formula & space group & theory & unscreened Drude plasma energy [eV] & minimum Drude plasma frequency over polarization directions [eV] & lowest volume plasmon energy E$_{p}$ [eV] & −Re(ε)/Im(ε) at a wavelength of 633 nm & solar absorptance of an opaque sample [%] & daylight transmittance of a 10 nm film [%] \\
\hline
Ag$_{2}$AuGa$_{8}$ & C2/m & DFT (r2SCAN) & 6.12 & 5.14 & 12.97 & 0.85 & 21 & 13 \\